crystal & space group & case & functional & result \\
\hline
Mn2LiF7 & C2/c, monoclinic & - & r2SCAN+U & bulk modulus B0 46 GPa \\
PtPd2Nb & Pmmn, orthorhombic & - & r2SCAN meta-GGA & formation enthalpy -0.56 eV per atom \\
IrNi2V & I-4m2, tetragonal & - & r2SCAN meta-GGA & cell volume per atom 12.0 A^3/atom \\
V15NbSi8O56 & R3, rhombohedral & - & r2SCAN meta-GGA & ρ_calc 3.02 g/cm³; energy relative to the most stable decomposition products 71 meV per atom; E_coh 6.00 eV per atom \\
ZnAgPO4 & P63, hexagonal & - & HSE06 hybrid DFT & calculated lowest direct bandgap 3.76 eV \\
cristobalite-like GeSe2 & I-42d, tetragonal & - & DD-r2SCANH with spin-orbit coupling & difference between the lowest direct and fundamental band gaps (E_dir − Eg) in DD-r2SCANH 0.36 eV \\
Ba2P2Se6 & P21/c & - & HSE06 hybrid DFT & calculated lowest direct bandgap 3.22 eV; calculated band gap with SOC 3.15 eV \\
Mn3Pt7 & C2/m & - & r2SCAN meta-GGA & formation enthalpy -0.55 eV per atom \\
SrNi2As2O8 & R-3, rhombohedral & - & derived from the filling of voids (a learned potential's choice of filling) & Li intercalation capacity 108 mAh/g \\
Al5As3Se3 & Pmm2, orthorhombic & start: r²SCAN & GW (G₀W₀@r2SCAN) & calculated Eg 2.66 eV \\
Pb4KSe5 & C2/m, monoclinic & - & r2SCAN+rVV10 & ρ_calc 7.22 g/cm³; energy relative to the most stable decomposition products 28 meV per atom; E_coh 3.42 eV per atom; density of states at the Fermi energy 0.56 per eV per atom \\
Al4La(110) & I4/mmm, tetragonal & - & r2SCAN meta-GGA & surface energy 0.86 J/m^2 \\
InAgBa2O4(110) & P4/mmm, tetragonal & - & r2SCAN meta-GGA & E_vac − E_VBM 5.10 eV \\
Ru5TaSc4 & P4/mmm, tetragonal & - & r2SCAN meta-GGA & ρ_calc 8.90 g/cm³; energy relative to the most stable decomposition products 18 meV per atom; E_coh 6.18 eV per atom; density of states at the Fermi energy 0.49 per eV per atom \\
CaAl2Si2-type Cd2BaAs2(10-11) & - & - & r2SCAN meta-GGA & E_vac − E_VBM 3.80 eV \\
FeTaB & P-62m, hexagonal & - & r2SCAN meta-GGA & energy lowering from the most stable collinear to a non-collinear spin structure 16.9 meV per magnetic atom; energy gain of noncollinear order at fixed geometry 18.2 meV per magnetic atom; energy gain of noncoplanar order over the lowest coplanar or collinear state 0.0 meV per magnetic atom; energy gain ΔE of the lowest spin order identified, collinear or noncollinear, vs. the candidate's own order 16.9 meV per magnetic atom; ∠(Si, Sj) for the closest spins that are neither parallel nor antiparallel 120 degrees; net magnetisation per magnetic atom with non-collinear spins allowed 0.00 μB \\